DFT results

Si(NH2)N (Pca21) / r2SCAN+rVV10 / density: 2.19 g/cm³ / cohesive energy: 4.62 eV/atom
B-doped diamond (C) grown at 900 °C with a dopant concentration of 10^19 cm⁻³ / r2SCAN (remark: in holes, at the solubility limit) / log10 of the doping limit per cm³: 17.47
Rb3TlAs2 (Ibam, orthorhombic) / r2SCAN+rVV10 / formation energy: -0.45 eV per atom
InAl3N4 (Pmn21, orthorhombic) / DFT-r2SCAN / magnetic moment: 0.00 μB per atom
CuInS2 grown in a hydrogen ambient (10^−2 bar, 950 °C, anion share 1, Cu share 1) with Li at a doping level of 10^16 cm⁻³ and given a post-growth anneal at 400 °C / r2SCAN (remark: hydrogen from H2 or its compound with the anion, whichever gives it the lower chemical potential) / log10 of the holes per cm³: 21.02 / log10 of the compensating charge per cm³: 17.91 / supersaturation: -1.71 eV
rock-salt LaP (Fm-3m, cubic) / DFT-PBE / density: 5.09 g/cm³ / energy above competing phases: -305 meV/atom / cohesive energy: 5.45 eV/atom / states at Fermi level: 0.05 per eV per atom; vs experimental value: density 5.18 g/cm³ (cubic, theoretical density), cohesive energy 1050 kJ/mol (heats of formation)
Th3N4 (R-3m), (01-15) surface / r2SCAN+rVV10 / ionization energy: 3.56 eV
Si, doped with 10^19.65 cm⁻³ Ga and 10^16 cm⁻³ P, grown at 1200 °C with 10^−4 bar of hydrogen, annealed at 600 °C / HSE (25% exact exchange in Si, 33% in Ge) defect energies with mass action / log10 of the holes per cm³: 19.65 / log10 of the solubility per cm³: 20.06 / supersaturation: -0.226 eV